amorphous In-Ga oxide (In:Ga = 1:5), 17 O atoms (those within 4 Å of the defect) at an O vacancy holding two H (charge 0; as two H on metals; the missing O was bonded to 3 Ga; nearest metals Ga at 1.9 Å, Ga at 1.9 Å, Ga at 2.1 Å, Ga at 3.1 Å and Ga at 3.6 Å) | r²SCAN (remark: not checked against measurements; a learned potential made the glass) | initial-state ⟨E$_B$(defect) − E$_B$(no defect)⟩ for the O 1s level of the same atoms: -0.01 eV
B2 Nb1 (P6/mmm, No. 191), $\mathrm{Be_{i}}$ defect | r²SCAN (remark: not checked against measurements; the ideal crystal is unstable in this method; it pushes an atom of B off its site) | E$_{sol}$(Be) vs. bulk Be: 5.02 eV
amorphous Ga$_2$O$_3$, Ga atom (bonded to 4 O; 2.99 Å from the defect) at interstitial H (charge -1; as H on metal; nearest metals Ga at 1.6 Å, Ga at 2.5 Å, Ga at 3.0 Å, Ga at 3.2 Å and Ga at 3.3 Å) | LAK on r²SCAN geometries (remark: such values missed their lab check; a learned potential made the glass; usually not the lowest form at this charge; includes a lasting rearrangement of the glass) | ⁷¹Ga quadrupolar coupling constant C_Q: 12.9 MHz
CF3C(O)O adsorbed on Ir(111) precovered with 7.8 F per nm², 1.03 nm² cell | optB88-vdW//rev-vdW-DF2 (remark: the same calculation in rev-vdW-DF2 missed its lab check on clean surfaces) | formation energy relative to H$_2$O(g), CH$_4$(g), HF(g) and H$_2$(g): 3.34 eV | adsorption energy penalty vs. the clean surface (positive = weaker binding): -0.22 eV
W(110)-(2×1)-O (θ = 1/2, 3-fold hollow sites), surface W atom (bonded to O and 10 W, and to N of the adsorbate; 1.0 Å below the adsorbate-free surface's top heavy atom) beside the adsorbed product of the step SiH3(NiPr2) → SiH3* + NiPr2*, areal coverage of 0.88 per square nanometer | r²SCAN on r²SCAN+rVV10 geometries (remark: the product may have lower forms) | ground-state partial charge on W from Bader analysis: 0.70 e | net Bader charge of the core-ionized tungsten atom, core-hole charge included: 0.17 e
non-crystalline Ga-Zn oxide of metal composition Ga:Zn = 1:5, Zn atom (bonded to 5 O; to 4 O without the defect; 3.99 Å from the defect) at interstitial H (charge -1; as a hydroxyl; nearest metals Zn at 2.3 Å, Zn at 2.4 Å, Zn at 2.6 Å, Ga at 2.6 Å and Zn at 2.6 Å) | r²SCAN (remark: not checked against measurements; a learned potential made the glass; metals trap two of the electrons, and in HSE06 such forms are almost never as stable as charge +1; includes a lasting rearrangement of the glass; without the cell's charged background, about 0.2 eV higher per unit of positive charge; with the core hole its sign may differ) | Zn 1s binding energy shift in the initial-state approximation, relative to the Zn mean in the pristine film: -0.34 eV | initial-state Zn 1s core-level binding energy shift relative to the same atom in the defect-free structure: 0.21 eV
rutile GeO2 (P42/mnm), N on O's site, net spin 1 μB at charge 0 and 0 μB at charge -1 | DD-r²SCAN (remark: such values missed their lab check) | vertical photoluminescence energy for electron capture at charge 0: 0.76 eV | Franck-Condon photoionization energy for electron release from charge -1: 3.25 eV | vertical emission energy for radiative capture of a hole by the defect in charge state -1: 1.75 eV | vertical photoionization energy for hole emission from charge state 0: 4.24 eV
silicon (111) surface terminated with one OH group per outermost atom, band of the O-H stretch of OH bonded to Si (5 modes per cell) at the reacting site before the step O-H* + SiMe3(NMe2) → O-SiMe3* + HNMe2, in-plane cell area of 1.2 nm² | rev-vdW-DF2 (remark: an idealized termination) | average length of the stretching bonds: 0.976 Å
a 2-atom Zn cluster on Rh(111), unreacted with the surface | r²SCAN+rVV10 (remark: this method missed its lab check; the slab's magnetism may be an artefact) | heaped or upright minus flat-lying energy difference: 1.52 eV
an O vacancy in amorphous In-Ti oxide (In:Ti = 5:1), mean over sites, Fermi level at the conduction band minimum, against ½O2 | HSE06 (remark: a learned potential made the glass; not checked against measurements; single trapped electrons weren't searched, and may be lower in hybrids; some of its traps are shallow in r2SCAN, and may ionise in a larger cell) | defect formation energy E^f[X^q] for q = 0: 3.41 eV
F-43m BAs with [Ge_B] = 2.3×10²¹ cm⁻³ (6.25% of B sites), without spin-orbit coupling, periodic arrangement of neutral dopant atoms, undoped bulk r2SCAN cell dimensions | HSE06 on r²SCAN geometries (remark: not checked against measurements) | energy shift of the top of the valence band on doping, with the cores of the host atoms lined up: -0.055 eV | valence-band-edge spectral weight after doping: 98 % | fraction of the valence band edge state on germanium: 4.1 % | doping-induced conduction band edge shift (aligned at the host cores): -0.260 eV | retained spectral weight at the conduction band minimum (CBM): 95 % | projection of the CBM state onto Ge: 9.3 %
2H-AlN, $\mathrm{Y_{Al}}$-$\mathrm{Vac_{Al}}$ associate, charge 0, spin 3/2, about Cs symmetry, nucleus: Al with 4 N at 1.87 to 1.88 Å, 1.88 Å from the atom with the most spin, mean of 2 alike | HSE06 (remark: the sign means little, as η is near 1) | ²⁷Al C$_Q$: 2.76 MHz | asymmetry of the EFG tensor: 1
short-circuited Mo(110)/Pca2_1-Hf$_{0.5}$Zr$_{0.5}$O$_2$(001)/Mo(110) heterostructure, 8 cation planes thick, ordered alloy, bcc Mo strained to fit the film, single domain, polarization counted from cubic fluorite, with In in place of all the outermost cations and 1/2 O removed for each outermost cation at its top interface, polarized away from the top interface | r²SCAN+rVV10 (remark: not checked against measurements; an interface reacted) | normal component of the zero-field polarization for the geometry of the film's central layers, measured from centrosymmetric cubic fluorite: 28.4 μC/cm2 | electric displacement at the centre of the film: 23.5 μC/cm2 | out-of-plane strain at the film center relative to bulk with the same in-plane lattice parameters: 0.7 %
amorphous InGaZnO$_4$, O atom (bonded to 2 In and 2 Zn; 2.70 Å from the defect) at interstitial H (charge -1; as H on metal; nearest metals In at 1.8 Å, In at 2.2 Å, Zn at 2.4 Å, Ga at 3.1 Å and Ga at 3.3 Å) | r²SCAN (remark: such values missed their lab check; a learned potential made the glass; usually not the lowest form at this charge; includes a lasting rearrangement of the glass) | ¹⁷O quadrupole coupling constant (C_Q): 1.56 MHz | asymmetry η$_Q$ of the quadrupole coupling tensor: 0.44
amorphous In-Ga-Zn oxide (In:Ga:Zn = 2:1:3), In atom (neighbours O at 2.09, 2.14, 2.18, 2.19, 2.20 and 2.39 Å; nearest metal Zn at 2.95 Å), defect-free, quenched sample 5 | r²SCAN (remark: not checked against measurements; a learned potential made the glass) | In 1s binding energy shift in the initial-state approximation, relative to the In mean in the pristine film: -0.05 eV
Re (P63/mmc), free-standing 1.78 nm thick (0001) film, 8 atomic layers, 300 K, current along [1-100] | r²SCAN (remark: not checked against measurements) | G$_{ball}$/W (ΔE$_F$ = -0.2 eV): 30.6 G₀/nm | G$_{ball}$/W (ΔE$_F$ = -0.1 eV): 27.0 G₀/nm | G$_{ball}$/W (ΔE$_F$ = +0.1 eV): 22.5 G₀/nm | G$_{ball}$/W (ΔE$_F$ = +0.2 eV): 22.9 G₀/nm